{"compound": "diamond cubic Si", "space_group": "Fd-3m", "system": "B on Si's site next to interstitial Si, charge 0, spin 1/2, about Cs symmetry, nucleus: Si with 4 Si at 2.32 to 2.35 Å, 6.67 Å from the atom with the most spin", "method": "PBEsol on HSE06 geometries", "remark": "this charge is never the stable one; the isotropic part lacks core polarization", "isotropic ²⁹Si hyperfine coupling a [MHz]": -14.7, "axial ²⁹Si hyperfine coupling b (A∥ = a + 2b) [MHz]": -1.29}
{"compound": "3C-SiC", "space_group": "F-43m", "system": "vacancy on the silicon sublattice, 3C polytype, charge -1, spin 3/2, about Td symmetry, nucleus: Si with 4 C at 1.88 to 1.89 Å, 4.65 Å from the atom with the most spin, mean of 12 alike", "method": "r²SCAN on HSE06 geometries", "remark": "the isotropic part lacks core polarization", "isotropic ²⁹Si hyperfine coupling a [MHz]": -1.40, "axial ²⁹Si hyperfine coupling b (A∥ = a + 2b) [MHz]": -0.32}
{"compound": "α-quartz SiO2", "system": "iron interstitial, charge +1, spin 3/2, about C2 symmetry, nucleus: Si with 4 O at 1.59 to 1.65 Å, 2.73 Å from the atom with the most spin", "method": "HSE06", "remark": "the isotropic part lacks core polarization", "isotropic ²⁹Si hyperfine coupling a [MHz]": 1.68, "axial ²⁹Si hyperfine coupling b (A∥ = a + 2b) [MHz]": -0.73}
{"compound": "β-Si3N4", "space_group": "P63/m", "system": "carbon incorporated on the silicon sublattice paired with carbon incorporated on the silicon sublattice, charge +1, spin 1/2, about Cs symmetry, nucleus: Si with 4 N at 1.73 to 1.79 Å, 1.79 Å from the atom with the most spin", "method": "HSE06", "remark": "the isotropic part lacks core polarization", "isotropic ²⁹Si hyperfine coupling a [MHz]": 34.4, "axial ²⁹Si hyperfine coupling b (A∥ = a + 2b) [MHz]": -0.63}